Computed values

MoOF<sub>4</sub>(s), chain structure, space group P21/c, 8 formula units per primitive cell / r²SCAN+rVV10//rev-vdW-DF2 (remark: the same calculation in rev-vdW-DF2 missed its lab check on differences between like compounds; melting and decomposition are ignored) / log10 of the vapor pressure in Pa (-75 °C): -6.3 / log10 of the vapor pressure in Pa (-25 °C): -2.1 / log10 of the vapor pressure in Pa (25 °C): 0.7 / sublimation temperature at a vapor pressure of 1 Torr: 334 K
amorphous SiO2 with 4.1 OH per nm², reaction O-SiCl3* + H2O → O-SiCl2(OH)* + HCl (co-reactant's ligand exchange; following O-H* + SiCl4 → O-SiCl3* + HCl; the grafted Si is bonded to one O of the surface), 1.45 nm² cell / RPBE//r²SCAN+rVV10 (remark: r2SCAN+rVV10 missed its lab check on barriers; a higher saddle may lie on the way; one patch of a glass that a learned potential made) / activation barrier (from the adsorbed state): 1.20 eV / transition-state energy (relative to the separated reactants): 0.90 eV / reverse barrier (from the adsorbed products): 1.00 eV
tetragonal Ni<sub>2</sub>BaP<sub>4</sub>, r2SCAN structure / r²SCAN + SOC + Boltzmann transport with a constant mean free path (remark: the same calculation in r2SCAN missed its lab check) / ordinary weak-field Hall coefficient at 295 K (negative if electron-like) (field along a): 5.00 ×10⁻¹⁰ m³/C / ordinary weak-field Hall coefficient at 295 K (negative if electron-like) (field along c): 4.78 ×10⁻¹⁰ m³/C / ordinary weak-field Hall coefficient at 295 K (negative if electron-like) (averaged over directions): 4.93 ×10⁻¹⁰ m³/C
hydroxylated monoclinic ZrO2(-111), with 4.5 bridging OH per nm², tricarbonyl(trimethylenemethane)ruthenium adsorbed on a full inhibitor layer of bis(dimethylamino)dimethylsilane (bound by SiMe2(NMe2)2 + H* → SiC4H12N* + C2H7N; 2.3 per nm²), 1.33 nm² cell / ωB97M-V//r²SCAN+rVV10 (remark: not checked against measurements; the reference layer relaxed to a lower form) / molecular adsorption energy (negative if bound): -0.43 eV
AlH(CH<sub>3</sub>)<sub>2</sub>Cl* dissociation to AlH(CH<sub>3</sub>)<sub>2</sub>* + Cl* on the IrAl(110) surface exposing both Al and Ir / optB88-vdW//rev-vdW-DF2 (remark: this method puts whole depositions too far uphill; a bond is so stretched that an adsorbate may be little more than its pieces) / reaction energy (each species adsorbed separately): 0.19 eV
amorphous Ga-Zn oxide (Ga:Zn = 1:5), Zn atom (bonded to 4 O; 3.69 Å from the defect) at interstitial H (charge -1; as a hydroxyl; nearest metals Zn at 2.5 Å, Zn at 2.6 Å, Zn at 2.7 Å, Zn at 3.0 Å and Zn at 3.0 Å) / LAK on r²SCAN geometries (remark: such values missed their lab check; a learned potential made the glass; it may ionize in a larger cell; metals trap two of the electrons, and in HSE06 such forms are almost never as stable as charge +1) / quadrupole coupling C_Q of ⁶⁷Zn: -21.0 MHz
a-InGaZnO (In:Ga:Zn = 1:2:1), O atom (neighbours In at 2.12 Å (which has 5 O), In at 2.14 Å (5 O), Zn at 2.14 Å (5 O), In at 2.23 Å (6 O); 3.18 Å from the defect) at an O vacancy (charge +1; the missing O was bonded to 1 In, 2 Ga and 1 Zn; nearest metals Ga at 1.8 Å, In at 1.9 Å, Ga at 2.5 Å, Zn at 2.6 Å and Ga at 3.8 Å) / HSE06 on r²SCAN geometries (remark: not checked against measurements; a learned potential made the glass; this form is never the stable one in HSE06) / isotropic ¹⁷O hyperfine coupling: -27.2 MHz / principal ¹⁷O hyperfine value (smallest in size): -17.6 MHz / principal ¹⁷O hyperfine value (middle in size): -17.8 MHz / principal ¹⁷O hyperfine value (largest in size): -46.2 MHz
F_O defect in a-In-Zn-O (In/Zn = 5/1) / HSE06 (relaxed in HSE06) (remark: a learned potential made the glass; not checked against measurements; the sites that gave a value needn't be typical) / standard deviation over sites of the reaction energy of filling the O vacancy (from ½F2, charge +2 when empty and +1 when filled, Fermi level at the conduction band minimum): 0.50 eV / standard deviation over sites of the reaction energy of filling the O vacancy (from ½F2, charge 0 when empty and +1 when filled, Fermi level at the conduction band minimum): 0.72 eV
amorphous InGaZnO<sub>4</sub> with a low mass density of 5.53 g cm⁻³, O atom (bonded to 1 In, 1 Ga and 1 Zn; 3.40 Å from the defect) at interstitial H (charge -1; as a hydroxyl; nearest metals In at 2.6 Å, In at 2.7 Å, In at 2.9 Å, Ga at 3.1 Å and In at 3.3 Å) / HSE06 on r²SCAN geometries (remark: such values missed their lab check; a learned potential made the glass; metals trap two of the electrons, and in HSE06 such forms are almost never as stable as charge +1) / quadrupole coupling C_Q of ¹⁷O: -5.33 MHz
reconstruction of the clean β-phase Ga<sub>2</sub>O<sub>3</sub> (010) face, after HCl adsorption (10.2 molecules nm⁻²), 1.37 nm² cell / r²SCAN+rVV10 (remark: a rebuilt layer, which a real surface needn't reach; from a provisional projection) / mean H-O ICOHP (added H bonded to 1 O): -9.09 eV / mean H-O bond order ICOBI (added H bonded to 1 O): 0.73
an O vacancy with added 2 H near the interface of amorphous HfO2 on amorphous InGa3Zn2O8, 1.0 Å into the amorphous HfO2 from interface 1 / r2SCAN (remark: one site in one model; the passivant doesn't stay bonded at the defect; this method missed its lab check) / O-H bond length (charge state +4): 0.974 Å / harmonic O-H stretch wavenumber (charge state +4): 3578 cm-1 / anharmonic O-H stretch wavenumber (charge state +4): 3353 cm-1 / harmonic O-D stretch wavenumber (charge state +4): 2605 cm-1 / anharmonic O-D stretch wavenumber (charge state +4): 2486 cm-1
scission of surface-bound SiCl(CH3)2 into surface-bound SiClCH3 and CH3 on Ir(111) / harmonic transition-state theory on optB88-vdW//rev-vdW-DF2 (remark: the same calculation in rev-vdW-DF2 missed its lab check on barriers) / log10 of the forward rate constant in s⁻¹ (200 °C): 5.8 / log10 of the forward rate constant in s⁻¹ (300 °C): 6.9 / log10 of the forward rate constant in s⁻¹ (400 °C): 7.7 / log10 of the backward rate constant in s⁻¹ (300 °C, per site at unit coverages): 4.2